Relaxed structures from a DFT study of interstitial C near the interface of nitrided SiO2 on 4H-SiC(11-20)

They can include metastable forms and reference structures, such as a clean host or a free molecule. Learned potentials proposed many of the starting structures, and made any amorphous part.

A periodic cell (C69H4N12O60Si107, charge -2), relaxed in r2SCAN:
252
Lattice="10.6618 0 0 0 10.0772 0 0.2082 1.0451 27.3764" pbc="T T T"
Si 2.629 0.221 0.603
C 2.727 2.176 0.553
Si 8.022 0.443 0.74
Si 0.942 2.928 0.653
N 0.866 4.708 0.722
Si 4.68 5.313 0.687
Si 9.938 5.441 0.682
Si 0.904 7.918 0.741
Si 6.2 7.864 0.7
C 6.312 9.73 0.695
Si 6.292 2.879 0.776
N 6.286 4.635 0.802
N 4.636 7.078 0.838
N 0.989 9.678 0.83
N 7.879 2.183 0.902
N 9.983 7.2 0.88
Si 1.978 5.34 1.955
C 0.053 2.184 2.149
C 3.729 4.67 2.075
C 8.883 4.714 2.088
C 1.878 7.209 2.122
C 7.18 7.203 2.136
C 3.63 9.676 2.105
Si 0.083 0.295 2.191
Si 5.377 0.296 2.2
C 5.362 2.172 2.233
Si 3.579 2.784 2.214
Si 8.933 2.824 2.197
Si 7.141 5.308 2.166
Si 3.647 7.777 2.163
Si 8.95 7.851 2.173
C 8.962 9.745 2.155
C 1.638 4.565 3.45
Si 2.732 0.2 3.72
Si 8.066 0.269 3.74
C 2.736 2.057 3.744
C 6.256 4.675 3.745
Si 4.449 5.261 3.731
C 4.49 7.171 3.735
C 9.759 7.231 3.728
Si 0.936 7.752 3.718
Si 6.268 7.803 3.726
C 0.939 9.664 3.736
C 6.28 9.698 3.727
C 8.068 2.169 3.754
Si 0.946 2.849 3.751
Si 6.273 2.782 3.765
Si 9.55 5.352 3.768
C 0.347 4.559 4.183
Si 1.786 5.19 5.206
Si 0.062 0.211 5.297
Si 5.385 0.227 5.274
C 0.06 2.064 5.32
C 5.395 2.118 5.298
Si 3.61 2.734 5.276
Si 8.962 2.775 5.29
C 3.634 4.611 5.331
Si 7.067 5.275 5.327
C 1.814 7.115 5.252
C 7.131 7.175 5.28
Si 3.59 7.751 5.274
Si 8.914 7.805 5.282
C 3.613 9.639 5.277
C 8.928 9.684 5.288
C 8.772 4.655 5.352
C 2.721 2.098 6.836
C 8.046 2.123 6.844
Si 0.938 2.729 6.827
Si 6.269 2.748 6.83
Si 9.83 5.247 6.79
C 4.483 7.142 6.835
C 9.82 7.15 6.812
Si 0.943 7.741 6.797
Si 6.253 7.784 6.814
C 0.95 9.629 6.84
C 6.268 9.672 6.825
Si 2.717 10.284 6.811
Si 8.048 10.314 6.821
C 0.953 4.605 6.882
C 6.233 4.632 6.879
Si 4.475 5.24 6.852
Si 8.941 7.768 8.343
C 5.375 2.113 8.373
C 10.711 2.097 8.386
Si 3.596 2.734 8.364
Si 8.94 2.738 8.368
C 3.592 4.618 8.399
C 8.94 4.626 8.377
Si 1.819 5.233 8.382
Si 7.165 5.256 8.364
C 1.828 7.134 8.362
C 7.161 7.153 8.353
Si 3.599 7.767 8.359
C 3.604 9.659 8.373
C 8.939 9.659 8.366
Si 5.379 10.3 8.35
Si 10.719 10.284 8.365
C 2.707 2.107 9.931
C 8.04 2.111 9.925
Si 0.926 2.728 9.91
Si 6.263 2.74 9.893
C 0.931 4.615 9.941
C 6.27 4.628 9.918
Si 9.822 5.245 9.902
Si 4.492 5.253 9.902
C 9.833 7.144 9.895
C 4.504 7.152 9.914
Si 0.951 7.763 9.885
Si 6.281 7.775 9.881
C 0.943 9.653 9.935
C 6.274 9.664 9.89
Si 2.717 10.29 9.907
Si 8.054 10.294 9.895
C 5.378 2.124 11.438
Si 1.828 5.241 11.442
Si 7.148 5.26 11.44
C 1.845 7.149 11.427
C 7.174 7.158 11.425
Si 3.626 7.774 11.446
Si 8.962 7.774 11.42
Si 5.395 10.3 11.411
C 10.7 2.102 11.462
Si 3.589 2.741 11.457
Si 8.917 2.722 11.464
C 3.617 4.632 11.457
C 8.919 4.616 11.464
C 3.608 9.671 11.467
C 8.937 9.666 11.451
Si 10.714 10.283 11.474
Si 0.886 2.699 13.018
Si 6.247 2.748 12.983
C 0.928 4.602 13.002
C 6.262 4.638 13.032
Si 4.477 5.266 13.003
Si 9.842 5.259 12.961
C 4.551 7.149 13.027
C 9.886 7.146 12.966
Si 0.994 7.765 12.974
Si 6.317 7.775 12.973
C 6.29 9.67 12.96
Si 2.703 10.313 13.006
Si 8.067 10.275 13.009
C 2.661 2.12 13.054
C 8.014 2.103 13.056
C 0.948 9.653 13.091
N 10.571 1.984 14.345
N 5.221 2.123 14.273
N 3.49 4.606 14.334
N 2.01 7.086 14.256
N 7.32 7.12 14.285
Si 1.877 5.349 14.421
Si 8.935 7.796 14.434
N 9.005 9.558 14.36
Si 5.343 10.436 14.368
Si 8.986 2.742 14.542
Si 3.637 2.852 14.469
Si 7.239 5.361 14.464
Si 3.587 7.801 14.479
C 3.648 9.665 14.49
C 8.993 4.647 14.558
Si 10.593 10.309 14.562
H 3.137 10.022 15.394
O 6.341 10.103 15.59
H 8.411 2.256 15.818
O 6.462 4.925 15.822
O 0.915 5.143 15.751
O 9.637 7.095 15.758
Si 9.973 5.484 15.916
O 4.177 7.313 15.923
O 3.143 2.506 16.01
O 0.431 9.89 16.096
O 4.148 4.682 17.141
Si 5.733 5.047 17.233
Si 6.394 10.015 17.166
Si 3.328 3.318 17.412
O 9.529 5.048 17.418
Si 4.635 7.592 17.438
O 5.147 9.111 17.646
O 7.784 9.354 17.593
Si 0.526 9.981 17.719
O 6.399 1.41 17.785
O 5.832 6.558 17.787
O 0.382 1.452 18.138
O 1.893 3.587 18.079
O 6.397 3.997 18.261
O 1.954 9.45 18.268
O 4.208 2.504 18.518
O 3.423 7.346 18.481
O 10.081 9.157 18.592
Si 5.815 2.564 18.721
Si 0.943 2.673 19.017
Si 9.869 5.032 18.992
Si 8.524 9.293 19.019
O 0.424 6.064 19.312
Si 2.742 8.528 19.346
O 10.325 3.552 19.459
O 7.875 8.029 19.787
O 8.614 5.501 19.914
O 8.257 10.595 19.956
O 3.934 9.344 20.064
O 6.292 2.333 20.23
O 1.829 2.176 20.268
O 1.775 7.932 20.501
Si 0.647 6.809 20.739
Si 8.42 6.877 20.771
Si 7.199 1.217 20.977
O 9.886 7.429 21.221
Si 4.548 9.795 21.487
O 6.135 10.161 21.466
Si 2.345 1.864 21.755
O 3.735 1.057 21.852
O 1.023 5.733 21.89
O 7.442 6.648 22.021
O 8.053 1.988 22.116
O 1.149 1.017 22.45
O 4.288 8.587 22.521
O 2.648 3.198 22.62
O 9.691 4.128 22.634
O 7.005 4.245 22.92
Si 8.329 3.304 23.04
Si 0.178 5.178 23.169
Si 6.824 5.819 23.292
O 5.286 6.327 23.539
Si 4.918 7.902 23.846
O 10.153 6.382 23.958
O 6.367 8.562 24.044
Si 1.01 10.882 24.054
Si 2.326 3.426 24.201
O 1.227 4.595 24.233
O 10.124 10.748 24.416
O 1.939 9.644 24.462
O 8.588 2.821 24.563
O 7.674 6.013 24.654
O 1.618 2.105 24.796
O 8.868 8.297 24.967
O 7.551 10.565 24.95
O 3.622 3.745 25.077
Si 9.078 6.701 25.112
O 3.979 8.253 25.119
Si 8.887 1.36 25.192
Si 7.422 8.979 25.174
Si 2.832 9.228 25.756
Si 4.062 4.024 26.622
O 9.493 6.192 26.571
O 6.936 8.453 26.604
O 3.376 10.54 26.589
O 4.173 5.664 26.743
O 1.81 8.446 26.723
O 9.154 1.319 26.766
O 5.611 3.488 26.82
H 0.417 3.605 26.796
H 5.977 1.06 27.19

A periodic cell (C69H4N12O60Si107, charge -1, net moment 1 μB), relaxed in r2SCAN:
252
Lattice="10.6618 0 0 0 10.0772 0 0.2082 1.0451 27.3764" pbc="T T T"
C 2.759 2.161 0.531
Si 2.665 0.198 0.563
Si 0.98 2.919 0.603
Si 0.95 7.88 0.636
Si 8.04 0.43 0.713
Si 9.986 5.411 0.667
Si 6.254 7.838 0.679
C 6.336 9.713 0.675
Si 6.303 2.88 0.769
N 0.911 4.674 0.819
Si 4.635 5.314 0.75
N 4.682 7.065 0.834
N 10.037 7.168 0.844
N 1.025 9.65 0.775
N 7.887 2.18 0.886
N 6.257 4.631 0.877
C 1.923 7.184 2.02
Si 0.094 0.3 2.1
C 0.064 2.169 2.079
C 8.977 4.699 2.115
C 7.278 7.195 2.104
Si 3.7 7.772 2.139
Si 9.03 7.825 2.146
C 3.652 9.681 2.089
C 8.995 9.729 2.126
Si 5.411 0.286 2.181
C 5.381 2.171 2.226
Si 3.616 2.778 2.183
Si 8.948 2.814 2.156
C 3.621 4.677 2.187
Si 1.854 5.304 2.181
Si 7.21 5.309 2.186
Si 0.984 7.915 3.503
C 0.945 9.78 3.65
Si 2.752 0.248 3.675
Si 8.112 0.269 3.716
C 2.725 2.136 3.694
C 8.102 2.171 3.73
Si 0.944 2.755 3.693
Si 6.309 2.795 3.748
C 0.976 4.634 3.731
C 6.318 4.68 3.74
Si 4.519 5.295 3.745
Si 9.887 5.313 3.738
C 4.664 7.193 3.655
C 9.896 7.22 3.725
Si 6.396 7.818 3.681
C 6.335 9.716 3.704
C 2.169 7.481 4.727
Si 3.828 7.895 5.156
C 3.689 9.763 5.233
Si 0.08 0.22 5.253
Si 5.45 0.284 5.255
C 0.071 2.116 5.26
C 5.425 2.161 5.272
Si 3.628 2.744 5.255
Si 8.968 2.771 5.281
C 3.618 4.618 5.26
C 8.963 4.665 5.268
Si 7.185 5.296 5.282
C 7.21 7.19 5.26
Si 8.995 7.799 5.298
C 8.965 9.69 5.27
Si 1.78 5.106 5.398
C 1.594 6.775 5.787
C 2.72 2.106 6.805
C 8.059 2.143 6.822
Si 6.281 2.781 6.816
C 6.266 4.669 6.819
Si 4.46 5.296 6.793
Si 9.827 5.264 6.838
C 4.491 7.196 6.782
Si 6.285 7.802 6.804
C 0.948 9.637 6.82
C 6.292 9.694 6.807
Si 2.735 10.286 6.793
Si 8.068 10.32 6.816
Si 0.92 2.68 6.852
C 0.879 4.503 6.922
C 9.726 7.162 6.915
Si 0.829 7.738 7.015
C 5.375 2.136 8.346
Si 3.592 2.754 8.348
Si 3.568 7.783 8.345
Si 5.379 10.315 8.339
C 10.69 2.074 8.39
Si 8.927 2.747 8.377
C 3.591 4.649 8.352
C 8.909 4.634 8.381
Si 1.803 5.258 8.368
Si 7.137 5.278 8.367
C 7.109 7.17 8.378
Si 8.869 7.788 8.411
C 3.599 9.674 8.356
C 8.921 9.674 8.378
Si 10.705 10.277 8.384
C 1.794 7.156 8.499
C 2.696 2.126 9.91
C 8.02 2.128 9.922
Si 0.91 2.737 9.913
Si 6.244 2.758 9.89
C 0.912 4.625 9.927
C 6.243 4.645 9.907
Si 4.468 5.275 9.893
Si 9.797 5.262 9.915
C 4.466 7.171 9.909
C 9.798 7.16 9.934
Si 6.236 7.794 9.899
C 6.253 9.684 9.888
Si 2.704 10.303 9.904
Si 8.033 10.313 9.909
Si 0.919 7.781 9.982
C 0.927 9.667 9.952
C 5.357 2.141 11.428
C 3.591 4.649 11.443
Si 7.121 5.278 11.441
C 7.14 7.176 11.433
Si 5.372 10.316 11.414
C 10.68 2.119 11.461
Si 8.896 2.739 11.471
Si 3.568 2.758 11.452
C 8.894 4.631 11.466
Si 1.801 5.254 11.45
C 1.817 7.16 11.49
Si 3.593 7.788 11.457
Si 8.929 7.789 11.452
C 3.585 9.687 11.464
C 8.914 9.683 11.46
Si 10.693 10.301 11.489
C 2.639 2.136 13.046
Si 0.863 2.715 13.023
Si 6.225 2.765 12.981
C 0.903 4.617 13.004
C 6.236 4.654 13.025
Si 4.451 5.282 13
Si 9.816 5.274 12.972
C 4.521 7.165 13.028
C 9.857 7.163 12.992
Si 0.967 7.779 13.022
Si 6.285 7.79 12.985
C 6.265 9.685 12.961
Si 2.68 10.328 13.011
Si 8.043 10.291 13.02
C 7.992 2.118 13.053
C 0.925 9.67 13.101
N 10.546 2.001 14.344
N 5.199 2.138 14.263
N 3.466 4.62 14.326
N 1.984 7.103 14.3
N 7.288 7.134 14.294
Si 1.854 5.363 14.434
N 8.981 9.574 14.369
Si 5.322 10.452 14.373
Si 8.96 2.758 14.546
Si 3.618 2.867 14.466
Si 7.213 5.373 14.466
Si 3.566 7.814 14.493
Si 8.902 7.81 14.458
C 3.627 9.681 14.493
C 8.966 4.66 14.559
Si 10.57 10.327 14.572
H 3.115 10.04 15.396
O 6.329 10.125 15.587
H 8.383 2.265 15.817
O 6.441 4.92 15.817
O 0.884 5.142 15.752
O 9.603 7.101 15.777
Si 9.945 5.489 15.925
O 4.192 7.321 15.915
O 3.132 2.516 16.004
O 0.42 9.902 16.093
O 4.144 4.689 17.14
Si 5.728 5.05 17.236
Si 6.396 10.021 17.164
Si 3.327 3.323 17.409
O 9.507 5.036 17.421
Si 4.643 7.598 17.434
O 5.149 9.117 17.641
O 7.783 9.345 17.581
Si 0.526 9.985 17.718
O 6.412 1.412 17.789
O 5.838 6.563 17.783
O 0.379 1.455 18.14
O 1.89 3.594 18.068
O 6.397 4.002 18.262
O 1.96 9.459 18.256
O 4.212 2.504 18.507
O 3.424 7.348 18.467
O 10.085 9.151 18.584
Si 5.819 2.567 18.719
Si 0.949 2.677 19.01
Si 9.869 5.029 18.991
Si 8.527 9.286 19.006
O 0.422 6.071 19.289
Si 2.749 8.533 19.33
O 10.335 3.554 19.466
O 7.885 8.027 19.789
O 8.62 5.496 19.921
O 8.261 10.595 19.935
O 3.946 9.342 20.05
O 1.859 2.183 20.246
O 6.297 2.337 20.23
O 1.783 7.939 20.486
Si 0.661 6.811 20.715
Si 8.437 6.877 20.77
Si 7.21 1.215 20.96
O 9.905 7.426 21.218
Si 4.565 9.783 21.471
O 6.149 10.16 21.457
Si 2.371 1.871 21.73
O 3.737 1.03 21.857
O 1.052 5.728 21.857
O 7.478 6.641 22.035
O 8.079 1.971 22.102
O 1.145 1.068 22.431
O 4.334 8.56 22.499
O 2.704 3.202 22.596
O 9.732 4.11 22.611
O 7.05 4.226 22.926
Si 8.373 3.283 23.017
Si 0.216 5.167 23.132
Si 6.869 5.798 23.294
O 5.331 6.302 23.549
Si 4.974 7.883 23.819
O 10.189 6.363 23.936
O 6.424 8.541 24.023
Si 1.065 10.898 24.028
Si 2.371 3.434 24.168
O 1.268 4.596 24.206
O 2.046 9.679 24.376
O 8.653 2.795 24.54
O 10.199 10.711 24.45
O 7.716 5.989 24.667
O 1.671 2.116 24.787
O 7.612 10.538 24.948
O 8.925 8.268 24.987
O 3.659 3.77 25.059
Si 9.129 6.67 25.099
O 4.04 8.236 25.099
Si 8.945 1.34 25.176
Si 7.476 8.952 25.154
Si 2.884 9.222 25.684
Si 4.087 4.019 26.602
O 9.574 6.141 26.556
O 1.805 8.442 26.595
O 6.974 8.432 26.586
O 3.425 10.508 26.572
H 0.461 3.65 26.734
O 9.191 1.331 26.759
O 5.639 3.499 26.808
O 4.163 5.648 26.811
H 5.999 11.104 27.165

A periodic cell (C69H4N12O60Si107, charge -1, net moment 1 μB), relaxed in r2SCAN:
252
Lattice="10.6618 0 0 0 10.0772 0 0.2082 1.0451 27.3764" pbc="T T T"
Si 2.595 0.122 0.585
C 2.69 2.088 0.552
Si 0.904 2.824 0.605
Si 9.899 5.335 0.639
Si 0.849 7.805 0.618
Si 7.968 0.37 0.709
Si 6.113 7.79 0.686
C 6.252 9.664 0.683
Si 6.227 2.823 0.777
N 0.824 4.586 0.782
Si 4.537 5.252 0.776
N 9.92 7.1 0.8
N 0.956 9.567 0.788
N 7.812 2.116 0.886
N 6.163 4.573 0.879
N 4.554 7.003 0.889
C 1.798 7.107 2.01
Si 0.038 0.177 2.131
C 10.659 2.045 2.084
Si 8.883 2.741 2.149
C 8.883 4.628 2.08
C 7.123 7.143 2.101
Si 8.882 7.761 2.092
C 3.584 9.616 2.114
C 8.918 9.66 2.121
Si 5.344 0.234 2.199
C 5.32 2.12 2.246
Si 3.55 2.711 2.207
C 3.542 4.612 2.216
Si 1.765 5.219 2.156
Si 7.119 5.258 2.174
Si 3.569 7.709 2.2
Si 0.817 7.707 3.515
C 0.853 4.477 3.625
C 9.701 7.147 3.628
Si 2.71 0.162 3.712
Si 8.062 0.223 3.717
C 2.675 2.064 3.727
C 8.056 2.132 3.738
Si 0.878 2.65 3.667
C 6.257 4.657 3.75
Si 9.797 5.24 3.682
Si 6.28 7.777 3.719
C 0.92 9.61 3.718
C 6.281 9.672 3.718
Si 6.263 2.764 3.756
Si 4.435 5.268 3.776
C 4.481 7.172 3.783
C 1.602 6.747 4.734
Si 1.767 5.081 5.142
Si 8.971 7.777 5.244
Si 5.432 0.26 5.271
C 0.052 2.091 5.27
C 5.408 2.137 5.293
Si 3.611 2.719 5.279
Si 8.949 2.748 5.277
C 3.603 4.591 5.304
C 8.942 4.642 5.26
Si 7.164 5.273 5.279
C 7.187 7.167 5.272
C 3.671 9.739 5.274
C 8.946 9.667 5.266
Si 0.061 10.273 5.283
Si 3.806 7.872 5.397
C 2.139 7.466 5.805
C 2.73 2.128 6.836
C 8.069 2.138 6.833
Si 0.947 2.739 6.823
Si 6.292 2.768 6.824
C 0.963 4.615 6.812
C 6.292 4.649 6.831
Si 4.505 5.274 6.823
Si 9.876 5.29 6.783
C 9.88 7.19 6.816
Si 6.361 7.798 6.845
C 6.309 9.691 6.821
Si 2.737 10.323 6.827
Si 8.08 10.32 6.82
C 4.634 7.167 6.914
C 0.934 9.759 6.888
Si 0.954 7.898 7.029
Si 1.845 5.286 8.348
C 5.397 2.143 8.361
C 10.721 2.158 8.39
Si 3.618 2.771 8.365
Si 8.954 2.779 8.369
C 3.624 4.661 8.374
C 8.967 4.664 8.351
Si 7.194 5.29 8.355
C 7.234 7.182 8.382
Si 3.651 7.795 8.398
Si 8.991 7.805 8.369
C 3.629 9.688 8.373
C 8.964 9.697 8.375
Si 5.408 10.324 8.35
Si 10.723 10.362 8.411
C 1.868 7.179 8.493
C 2.729 2.146 9.923
C 8.06 2.149 9.918
Si 0.949 2.774 9.916
Si 6.283 2.774 9.892
C 0.962 4.656 9.91
C 6.296 4.663 9.903
Si 4.519 5.292 9.902
Si 9.849 5.284 9.898
C 4.544 7.187 9.942
C 9.872 7.181 9.918
Si 6.319 7.808 9.899
C 6.298 9.697 9.892
Si 2.741 10.325 9.919
Si 8.073 10.33 9.905
Si 0.984 7.806 9.975
C 0.964 9.701 9.957
C 5.4 2.159 11.431
C 3.64 4.668 11.448
Si 1.853 5.281 11.44
Si 7.172 5.296 11.44
C 7.202 7.193 11.438
Si 8.987 7.811 11.44
Si 5.417 10.334 11.418
C 10.721 2.144 11.46
Si 3.61 2.776 11.459
Si 8.938 2.76 11.466
C 8.945 4.653 11.453
C 1.877 7.187 11.486
Si 3.656 7.809 11.475
C 3.63 9.707 11.473
C 8.959 9.704 11.456
Si 10.736 10.325 11.495
C 8.035 2.137 13.05
C 2.682 2.155 13.049
Si 0.907 2.736 13.023
Si 6.268 2.782 12.983
C 0.951 4.639 12.994
C 6.285 4.672 13.025
Si 4.5 5.301 13.006
Si 9.864 5.295 12.963
C 4.575 7.183 13.044
C 9.909 7.183 12.981
Si 1.018 7.8 13.018
Si 6.338 7.808 12.989
C 6.31 9.704 12.963
Si 2.723 10.348 13.017
Si 8.086 10.309 13.016
C 0.968 9.69 13.104
N 10.59 2.019 14.343
N 5.242 2.154 14.266
N 3.511 4.637 14.328
N 2.031 7.12 14.295
N 7.339 7.151 14.296
Si 1.9 5.381 14.428
N 9.021 9.591 14.363
Si 5.362 10.468 14.374
Si 9.004 2.777 14.543
Si 3.66 2.884 14.469
Si 7.258 5.391 14.469
Si 3.611 7.832 14.503
Si 8.952 7.828 14.452
C 3.667 9.699 14.498
C 9.012 4.678 14.551
Si 10.609 10.344 14.571
H 3.16 10.059 15.403
O 6.356 10.123 15.592
O 0.93 5.155 15.745
H 8.423 2.287 15.813
O 6.48 4.943 15.82
O 9.656 7.118 15.768
Si 9.99 5.505 15.918
O 4.214 7.338 15.933
O 3.161 2.528 15.999
O 0.441 9.905 16.093
O 4.169 4.694 17.138
Si 5.754 5.058 17.236
Si 6.415 10.024 17.168
Si 3.348 3.331 17.409
O 9.541 5.046 17.408
Si 4.663 7.605 17.455
O 7.802 9.346 17.577
O 5.17 9.126 17.659
Si 0.532 9.979 17.718
O 6.435 1.42 17.784
O 5.858 6.567 17.794
O 0.394 1.451 18.132
O 1.909 3.59 18.069
O 6.418 4.004 18.26
O 1.959 9.436 18.253
O 4.231 2.507 18.503
O 3.447 7.348 18.489
O 10.091 9.152 18.59
Si 5.837 2.569 18.717
Si 0.961 2.672 19.005
Si 9.881 5.025 18.984
Si 8.53 9.276 19.009
O 0.43 6.065 19.3
Si 2.743 8.526 19.341
O 10.344 3.549 19.453
O 7.878 8.009 19.772
O 8.623 5.482 19.905
O 8.248 10.573 19.948
O 3.92 9.367 20.054
O 1.857 2.168 20.247
O 6.301 2.33 20.23
O 1.777 7.928 20.497
Si 0.648 6.806 20.729
Si 8.421 6.859 20.757
Si 7.195 1.197 20.966
O 9.884 7.419 21.214
Si 4.535 9.787 21.483
O 6.12 10.156 21.465
Si 2.332 1.853 21.743
O 3.708 1.03 21.89
O 1.017 5.722 21.879
O 7.443 6.613 22.006
O 8.064 1.946 22.109
O 1.101 1.036 22.42
O 4.284 8.549 22.488
O 2.628 3.189 22.613
O 9.691 4.098 22.635
O 7.004 4.197 22.902
Si 8.332 3.262 23.026
Si 10.829 5.165 23.15
Si 6.814 5.772 23.259
O 5.272 6.272 23.504
Si 4.908 7.849 23.803
O 10.127 6.37 23.932
O 6.36 8.502 24.015
Si 0.99 10.866 24.018
Si 2.29 3.409 24.185
O 1.21 4.594 24.233
O 1.975 9.655 24.377
O 10.118 10.671 24.424
O 8.585 2.76 24.55
O 7.648 5.961 24.637
O 1.57 2.092 24.783
O 8.834 8.235 25.046
O 7.529 10.501 24.956
O 3.583 3.712 25.08
Si 9.053 6.636 25.096
O 3.962 8.187 25.081
Si 8.87 1.295 25.171
Si 7.379 8.915 25.174
Si 2.805 9.168 25.68
O 9.487 6.053 26.532
Si 4.007 3.957 26.623
O 1.716 8.381 26.574
O 6.814 8.391 26.581
O 3.352 10.44 26.587
H 0.388 3.532 26.741
O 9.121 1.27 26.755
O 5.561 3.439 26.82
O 4.067 5.586 26.835
H 5.913 11.075 27.181
